First-principles data

compound	symmetry	case	theory	remark	result
a Si vacancy with added 3 H near the interface of SiO2 on the polar faces of 4H-SiC	-	0.7 Å into the 4H-SiC from interface 1, the Si face, (0001), of 4H-SiC against SiO2	HSE	one site in one model; not checked against measurements	binding energy (positive if bound) relative to 3 free H atoms (Fermi level at the CBM of 4H-SiC) 10.93 eV
O on N's site with added H near the interface of Al2O3 on GaN(0001)	-	distance from interface 1 0.9 Å, within GaN, (0001) Ga-face in contact with Al2O3	TASK	one site in one model; the same calculation in HSE06 missed its lab check	defect transition level (+2/0) above EV of GaN 2.27 eV
gaseous NiH(dmamp)	-	name: (1-dimethylamino-2-methyl-2-propoxo)hydridonickel	B2GP-PLYP-D3(BJ)//ωB97X-D3(BJ)	not checked against measurements	vertical IP 8.67 eV; electron affinity at the fixed neutral geometry 1.04 eV; adiabatic electron affinity 1.35 eV
low-cristobalite SiO2(101) (single-silanol coverage: 4.9 nm⁻²)	-	band of the rock of CH2 bonded to C and N (mixed with the skeletal bend at CH2 bonded to two C; the 4th highest in wavenumber of 4 such; one mode per cell) at the reacting site after the step O-H* + SiMe3(NC4H8) → O-SiMe2(NC4H8)* + CH4, slab model with a cell area of 1.6 nm²	rev-vdW-DF2	such values missed their lab check in r2SCAN+rVV10; the product may have lower forms	harmonic normal-mode frequency 626 cm⁻¹
NbB2 (niobium diboride)	P6/mmm	interstitial osmium atom	optB86b-vdW on r²SCAN geometries	not checked against measurements; it pushes an atom of B off its site	dissolution energy of Os, referenced to bulk Os 7.42 eV
In-Zn-O in the amorphous phase (In:Zn at. ratio 5:1)	-	In atom (bonded to 6 O; 3.67 Å from the defect) at an O vacancy holding one H (charge +1; as H on metal; the missing O was bonded to 2 In and 1 Zn; nearest metals Zn at 1.9 Å, In at 2.2 Å, In at 2.6 Å, Zn at 2.7 Å and In at 3.3 Å)	r²SCAN	such values missed their lab check, which had only other elements; a learned potential made the glass; includes a lasting rearrangement of the glass	¹¹⁵In NQCC (C_Q) 107 MHz; electric-field-gradient (EFG) asymmetry η 0.47
initially clean Cu(110) with 11.2 Cl atoms added per nm²	-	recoil ejection of Cl from the surface, outermost Cl atom with 2 Cl-Cu bonds to the surface, recoil along the outward surface normal, 0.72 nm² cell, 0 K	RPBE on r²SCAN geometries	the same calculation in r2SCAN missed its lab check on differences between elements' cohesive energies	energy cost of removing a neutral chlorine atom with all atomic positions fixed 3.00 eV
HfZrO4	Pc	vacancy of O next to a vacancy of Zr, on the O site with 2 Hf + 1 Zr neighbours at a mean 2.11 Å, net spin 0 μB at charge +2 and 1 μB at charge +1, in a metastable form at charge +2	r²SCAN	a lower electronic state was found; one charge would lose its carrier to a band; the host also self-traps holes; such energies were too low in their lab check	vertical photoionization energy for hole emission from charge state +2 1.35 eV
4H-silicon carbide	-	defect pair of a scandium-on-silicon substitution and a chlorine-on-carbon substitution, 4H polytype, C(h) and Si(k) sites, q = -1, S = 1/2, ~C1	DD-PBE0 on HSE06 geometries	-	total spin population on the C atoms 0.27 electrons; total spin population on the Cl atoms 0.03 electrons; total spin population on the Sc atoms 0.01 electrons; total spin population on the Si atoms 0.69 electrons
a-InGaZnO (In:Ga:Zn = 4:1:1)	-	O atom (neighbours In at 2.07 Å (which has 5 O), In at 2.14 Å (4 O), In at 2.20 Å (6 O); 2.36 Å from the defect) at an O vacancy (charge +2; the missing O was bonded to 4 In; nearest metals In at 2.2 Å, In at 2.5 Å, In at 2.5 Å, In at 2.6 Å and In at 3.1 Å)	r²SCAN with a full core hole	such values missed their lab check; a learned potential made the glass	O K-edge absorption onset shift relative to the same atom without the defect -0.20 eV; O K-edge NEXAFS centroid shift referenced to the same atom without the defect 0.16 eV
bare Mo(110)	-	band of the antisymmetric C-H stretch of CH3 bonded to three Mo (one mode per cell) at the reacting site after the step OMe* → O* + CH3* (earlier: OMe is adsorbed alone), 1.1 nm² cell	rev-vdW-DF2	the product may have lower forms	avg. bond length (stretching bonds) 1.136 Å
cassiterite (tin dioxide)	-	yttrium-on-tin substitution, charge +1, spin 1, about C2v symmetry, nucleus: Sn with 6 O at 2.00 to 2.16 Å, 2.16 Å from the atom with the most spin, mean of 2 alike	r²SCAN on HSE06 geometries	the isotropic part lacks core polarization	¹¹⁹Sn isotropic hyperfine parameter 70.7 MHz; anisotropic ¹¹⁹Sn hyperfine coupling constant b (A∥ = a + 2b) 2.23 MHz
protolytic elimination of HCl from Zr(NH2)2Cl2 + NH3 to form Zr(NH2)3Cl in the gas phase	-	-	PBE0-D3(BJ)//ωB97X-D3(BJ)	the same calculation in ωB97M-V missed its lab check on transition metals' reaction enthalpies	molar reaction enthalpy ΔrH at T = 298 K 97.1 kJ mol⁻¹
wurtzite aluminum nitride	P6_3mc	platinum-on-aluminum substitution, N↑ − N↓ equivalent to 2 μB at q = +1 and 3 μB at q = 0	HSE	from an extrapolated curve; such barriers missed their lab check, and real ones can be far lower	classical thermal barrier for hole capture from the 1D configuration-coordinate model, starting charge state 0 0.37 eV
Al2O3(0001) (α phase, hydroxylated, terminal OH: 5.1 nm⁻², bridging OH: 5.1 nm⁻²)	-	surface Al atom (bonded to 5 O; 1.6 Å below the adsorbate-free surface's top heavy atom) beside reacted BCl3 (split into BCl2 (on O) and Cl (on Al)), 0.73 nm⁻² coverage	r²SCAN ΔSCF on r²SCAN+rVV10 geometries	its lab check passed, but had no case like this; other products may be lower	Al 2p3/2 CLS relative to the substrate component 0.55 eV; ΔBE_initial(Al 2p3/2) vs. substrate peak 0.22 eV; Al 2p3/2 XPS shift due to final-state effects, measured from the substrate's own peak 0.33 eV
protolytic elimination of HCl from SiHCl3 + CH3SH to form SiHCl2SCH3 in the gas phase	-	-	ωB97M-V//ωB97X-D3(BJ)	-	Eckart tunnelling correction κ for the highest-energy TS at 100 °C 1.2; Eckart tunnelling correction κ for the highest-energy TS at 200 °C 1.1; Eckart tunnelling correction κ for the highest-energy TS at 300 °C 1.1; Eckart tunnelling correction κ for the highest-energy TS at 400 °C 1.1
the reaction Si2Cl6* → 2 SiCl3* on Si-terminated TaSi2(10-12) precovered with 5.2 I per nm²	-	1.53 nm² cell	rev-vdW-DF2	this method missed its lab check on clean surfaces' barriers; only an estimate, as no saddle converged; it binds differently on the clean surface	transition-state energy relative to that on the clean surface, both referenced to the gas phase 1.57 eV
diamond cubic silicon	-	defect pair of tellurium on a lattice site and bismuth on a lattice site, N↑ − N↓ equivalent to 1 μB at q = +2 and 0 μB at q = +1	r²SCAN	one charge is never the lowest (negative U); it has rearranged away from the named sites; the pair isn't bound at some charges; one charge would lose its carrier to a band; such energies were too low in their lab check	vertical emission energy for recombination of a conduction band electron with the defect in charge state +2 0.50 eV; vertical photoionization energy for hole emission from charge state +2 0.27 eV
an extra W atom in amorphous GeS2	-	charge +2, Fermi level at mid-gap, mean over cells' lowest sites	HSE06 on r²SCAN geometries	not checked against measurements; a learned potential made the glass; the guest binds to a flaw of the glass in some cells	dissolution energy with respect to a free W atom -6.96 eV
Ge(SiH3)(OH)2–SiH3 + H2O (aqueous Ge–Si cleavage, SiGe cluster model)	-	no extra explicit H2O, [etchant] = 1 M, direct route, no adduct	PBE0-D3(BJ)/SMD//B3LYP-D4	this method missed its lab check; ωB97M-V's barriers for Ge and SiGe are far above those from measured etch rates	Δ‡G at 25 °C (greatest increase from the reactants or any preceding local minimum) 176.7 kJ mol⁻¹; log₁₀(k_TST/s⁻¹) per bond (pure H₂O, 25 °C) -18.2
aqueous cleavage of the Si-Si bond of Si(OSiH3)2(SiH3)-SiH3 (a cluster model of silicon under its native oxide) by F⁻	-	plus 3 explicit H2O, etchant conc. 1 M, proceeding associatively on a path other than the lowest found	r²SCAN-D4/SMD//B3LYP-D4	this method missed its lab check; rough, as a constrained structure stands in for a saddle	Δ‡G at 25 °C (greatest increase from the reactants or any preceding local minimum) 52.3 kJ mol⁻¹
amorphous In-Ga oxide (In:Ga = 1:5)	-	Ga atom (with a share of the trapped electrons; neighbours O at 1.86, 1.91 and 1.96 Å; nearest metal Ga at 2.42 Å; 1.7 Å from the defect) at an O vacancy (charge 0; the missing O was bonded to 3 Ga; nearest metals Ga at 1.7 Å, Ga at 2.2 Å, Ga at 2.2 Å, Ga at 3.4 Å and Ga at 3.5 Å)	HSE06 on r²SCAN geometries	such values missed their lab check; a learned potential made the glass; includes a lasting rearrangement of the glass; the sign means little, as η is near 1	⁷¹Ga quadrupole coupling constant (C_Q) -18.9 MHz; electric-field-gradient (EFG) asymmetry η 0.96
amorphous InGaZnO4	-	O atom (neighbours Ga at 1.94 Å (which has 3 O), Zn at 1.97 Å (4 O), In at 2.12 Å (5 O), Zn at 2.14 Å (4 O); 3.43 Å from the defect) at an O vacancy holding one H (charge 0; as H on metal; the missing O was bonded to 1 Ga and 2 Zn; nearest metals Ga at 1.9 Å, Zn at 1.9 Å, Zn at 2.2 Å, Zn at 3.4 Å and Ga at 3.8 Å)	LAK on r²SCAN geometries	a learned potential made the glass; it may ionize in a larger cell; this form is never the stable one in HSE06	l = 0 component of the spin population in the atom's PAW augmentation sphere 0.012 electrons; atomic p spin population (PAW sphere) 0.061 electrons
O diffusion along the coincidence interface of Ir(111) with N-terminated TiN(111)	-	matched at 16:13 surface cells, rotated by 13.9°, TiN strained by 0.8% and 0.8%	RPBE	the same calculation in r2SCAN missed its lab check; an idealized interface; metastable, as the host can rebuild around the defect; some host atoms leave their sites in the lowest form	ΔE_seg (reference: most stable solute site in bulk Ir, negative = segregation favored) -2.36 eV